Computed values

Ag3PO4 (R3c) | hybrid DFT (HSE06) | calculated widest band gap in the vicinity of the Fermi level: 2.313 eV | calculated energy of the lowest unoccupied state relative to the highest occupied state: 2.313 eV
ZrNb3O6 (R-3) | DFT (r2SCAN) | calculated widest band gap in the vicinity of the Fermi level: 1.221 eV | calculated energy of the lowest unoccupied state relative to the highest occupied state: 1.221 eV